Simulation summary

According to PET-MAD, by classical dynamics, Li6LaAs3 (R3m) (temperature: 1200) has a mean linear thermal expansion from 300 K to 1200 K in dynamics under a universal potential of 23.1 10⁻⁶/K.